Calculated properties

| formula | space group | functional | dNN(B–O) [Å] | dNN(Ga–O) [Å] | dNN(Ac–O) [Å] |
|---|---|---|---|---|---|
| AcGa₃(BO₃)₄ | R32 | DFT-r2SCAN | 1.36 | 1.91 | 2.48 |